Compound, System, Method, Remark, Result
bilayer of α-In2Se3-type Al2Se3 (fourfold side up) on α-In2Se3-type Al2Se3 (fourfold side down) in AbBcA BcAaB stacking, "sites lettered from the bottom, anions in capitals", DFT (LDA), not checked against measurements, van der Waals gap (distance between facing atomic planes) 3.090 Å; wavenumber of the rigid-layer shear mode 15.1 cm-1; layer-breathing mode (LBM) frequency for rigid layers 25.6 cm-1
"HfSe2 under ZrSSe (Se-Zr-S from the bottom), AbC AcB-stacked bilayer", "sites lettered from the bottom, anions in capitals, strained to a common lattice", optB86b-vdW, not checked against measurements; sensitive to the choice of valence shells, van der Waals gap (distance between facing atomic planes) 3.097 Å
CdI2-type ZnCl2 layer stacked antiparallel on PtS2 in the AbC AcB configuration, "sites lettered from the bottom, anions in capitals, strained to a common lattice", rev-vdW-DF2, not checked against measurements, "van der Waals gap (distance between facing atomic planes) 3.025 Å; Δφ (electrostatic potential in vacuum, above minus below) 210.9 mV; wavenumber of the rigid-layer shear mode 17.6 cm-1; layer-breathing mode (LBM) frequency for rigid layers 31.9 cm-1"
antiparallel bilayer MgCl2 with AbC AcB stacking, "sites lettered from the bottom, anions in capitals", DFT (LDA), not checked against measurements, "van der Waals gap (distance between facing atomic planes) 2.973 Å; Δφ (electrostatic potential in vacuum, above minus below) -10.4 mV; wavenumber of the rigid-layer shear mode 20.3 cm-1; layer-breathing mode (LBM) frequency for rigid layers 43.5 cm-1; avg. ESP at upper-layer atoms minus avg. ESP at lower-layer atoms -10.3 mV"
bilayer of boron phosphide on MoSSe (Se-Mo-S from the bottom) in AbA Ba stacking, "sites lettered from the bottom, anions in capitals, strained to a common lattice", optB86b-vdW, not checked against measurements; sensitive to the choice of valence shells, van der Waals gap (distance between facing atomic planes) 3.423 Å
antiparallel bilayer MgI2 with AbC AcB stacking, "sites lettered from the bottom, anions in capitals", r2SCAN+rVV10, -, van der Waals gap (distance between facing atomic planes) 3.577 Å; wavenumber of the rigid-layer shear mode 12.2 cm-1; layer-breathing mode (LBM) frequency for rigid layers 25.1 cm-1
parallel bilayer of GaSe-type AlS in AbbA BccB stacking, "sites lettered from the bottom, anions in capitals", DFT (LDA), not checked against measurements, "van der Waals gap (distance between facing atomic planes) 3.084 Å; Δφ (electrostatic potential in vacuum, above minus below) 8.9 mV; wavenumber of the rigid-layer shear mode 20.1 cm-1; layer-breathing mode (LBM) frequency for rigid layers 38.4 cm-1; avg. ESP at upper-layer atoms minus avg. ESP at lower-layer atoms 7.5 mV"
a bilayer of GaSe-type Ga2SSe (Se-Ga-Ga-S from the bottom) on HfS2 in AbC AccA stacking, "sites lettered from the bottom, anions in capitals, strained to a common lattice", r2SCAN+rVV10, not checked against measurements, "van der Waals gap (distance between facing atomic planes) 3.175 Å; Δφ (electrostatic potential in vacuum, above minus below) -172.8 mV; wavenumber of the rigid-layer shear mode 14.7 cm-1; layer-breathing mode (LBM) frequency for rigid layers 29.4 cm-1; transferred electron density Δn (bottom layer → top layer) -1.27 ×10¹² cm⁻²"
SnSSe (S-Sn-Se from the bottom) on PtSe2 bilayer in AbC AbC stacking, "sites lettered from the bottom, anions in capitals, strained to a common lattice", rev-vdW-DF2, not checked against measurements; sensitive to the choice of valence shells, van der Waals gap (distance between facing atomic planes) 2.686 Å
bilayer of α-In2Se3-type In2Te3 (fourfold side down) in AbBcA BcCaB stacking, "sites lettered from the bottom, anions in capitals", r2SCAN+rVV10, "rough, as the gap is nearly or fully closed; a layer's own planes slip at some shifts, so it may keep its form only by symmetry", van der Waals gap (distance between facing atomic planes) 3.263 Å; wavenumber of the rigid-layer shear mode 11.6 cm-1; layer-breathing mode (LBM) frequency for rigid layers 17.1 cm-1
a bilayer of PtSSe (S-Pt-Se from the bottom) on HfS2 in AbC AcB stacking, "sites lettered from the bottom, anions in capitals, strained to a common lattice", DFT (LDA), not checked against measurements, "van der Waals gap (distance between facing atomic planes) 2.806 Å; Δφ (electrostatic potential in vacuum, above minus below) 600.3 mV; wavenumber of the rigid-layer shear mode 16.0 cm-1; layer-breathing mode (LBM) frequency for rigid layers 32.8 cm-1"
a parallel bilayer of MgCl2 on PtS2 in AbC AbC stacking, "sites lettered from the bottom, anions in capitals, strained to a common lattice", DFT (LDA), not checked against measurements, "van der Waals gap (distance between facing atomic planes) 2.917 Å; Δφ (electrostatic potential in vacuum, above minus below) 268.7 mV; wavenumber of the rigid-layer shear mode 21.0 cm-1; layer-breathing mode (LBM) frequency for rigid layers 35.1 cm-1"
Janus WSSe homobilayer with atomic sequence Se-W-S-S-W-Se and stacking sequence AbA BcB from bottom to top, "under a vertical pressure of 1 GPa, sites lettered from the bottom, anions in capitals", DFT (LDA), not checked against measurements, "van der Waals gap (distance between facing atomic planes) 2.785 Å; Δφ (electrostatic potential in vacuum, above minus below) -114.8 mV; wavenumber of the rigid-layer shear mode 21.5 cm-1; layer-breathing mode (LBM) frequency for rigid layers 34.2 cm-1; energy spacing between the highest and second-highest valence bands at K 125 meV; avg. ESP at upper-layer atoms minus avg. ESP at lower-layer atoms -113.2 mV"
a parallel bilayer of WSi2N4 in AbBcBbA BcCaCcB stacking, "at +2% biaxial strain, sites lettered from the bottom, anions in capitals", optB86b-vdW, not checked against measurements, "van der Waals gap (distance between facing atomic planes) 2.974 Å; Δφ (electrostatic potential in vacuum, above minus below) 179.4 mV; wavenumber of the rigid-layer shear mode 16.2 cm-1; layer-breathing mode (LBM) frequency for rigid layers 28.0 cm-1; avg. ESP at upper-layer atoms minus avg. ESP at lower-layer atoms 175.2 mV"
a bilayer of GaSe-type GaInSe2 (Se-Ga-In-Se from the bottom) in AbbA CbbC stacking, "sites lettered from the bottom, anions in capitals", r2SCAN+rVV10, -, van der Waals gap (distance between facing atomic planes) 3.196 Å; layer-breathing mode (LBM) frequency for rigid layers 22.3 cm-1
"α-In2Se3-like In2S3 homobilayer in AcBbA BcCaB registry (bottom layer tetrahedral side up, top layer tetrahedral side down)", "at +4% biaxial strain, sites lettered from the bottom, anions in capitals", optB86b-vdW, not checked against measurements, "van der Waals gap (distance between facing atomic planes) 2.861 Å; Δφ (electrostatic potential in vacuum, above minus below) 58.0 mV; wavenumber of the rigid-layer shear mode 17.3 cm-1; layer-breathing mode (LBM) frequency for rigid layers 26.3 cm-1; avg. ESP at upper-layer atoms minus avg. ESP at lower-layer atoms 57.3 mV"